Calculated properties

At the PBEsol level, Nb4Mn6SiGe [P-3m1, trigonal] shows a formation energy referenced to the P63/mmc phases of Nb2Mn3Ge and Nb2Mn3Si of 0.213 meV/atom, an isotropic Poisson ratio (VRH) of 0.312, a longitudinal acoustic velocity (polycrystalline average) of 6.623 km/s, a vt (polycrystal) of 3.465 km/s and an elastic-constant Debye temperature TD of 488.9 K.